Computed values

supported Rh_5 cluster on Ru(0001) with a quarter-monolayer (2×2) adlayer of hcp-site O by r2SCAN+rVV10 (remark: the slab's magnetism may be an artefact; this method missed its lab check; reactions weren't searched for, so a lower one may exist) => relative energy of the surface-bond-cleaving geometry versus the lowest-lying intact geometry -1.00 eV
Au_6 on clean monoclinic HfO2(-111) by r2SCAN+rVV10 (remark: this method missed its lab check; reactions weren't searched for, so a lower one may exist) => relative energy of the surface-bond-cleaving geometry versus the lowest-lying intact geometry -0.09 eV
5-atom W cluster on α-cristobalite SiO2(101) at 4.9 Cl nm⁻² by r2SCAN+rVV10 (remark: this method missed its lab check; reactions weren't searched for, so a lower one may exist) => relative energy of the surface-bond-cleaving geometry versus the lowest-lying intact geometry -3.30 eV
a 4-atom Pt cluster on Si(111), with one CH3 on each top Si atom by r2SCAN+rVV10 (remark: this method missed its lab check; reactions weren't searched for, so a lower one may exist) => relative energy of the surface-bond-cleaving geometry versus the lowest-lying intact geometry -2.90 eV
a 6-atom Mo cluster on TiN(111), with a full layer of O in the places of the next N, and H on one O in three by r2SCAN+rVV10 (remark: an idealized termination; this method missed its lab check; reactions weren't searched for, so a lower one may exist) => relative energy of the surface-bond-cleaving geometry versus the lowest-lying intact geometry -1.19 eV
a 6-atom W cluster on hydroxylated α-Al2O3(0001), with 15.3 bridging OH per nm² by r2SCAN+rVV10 (remark: this method missed its lab check; reactions weren't searched for, so a lower one may exist) => relative energy of the surface-bond-cleaving geometry versus the lowest-lying intact geometry -1.85 eV
clean TiC(100) surface with an adsorbed Mo_3 cluster by r2SCAN+rVV10 (remark: this method missed its lab check; reactions weren't searched for, so a lower one may exist) => relative energy of the surface-bond-cleaving geometry versus the lowest-lying intact geometry -0.22 eV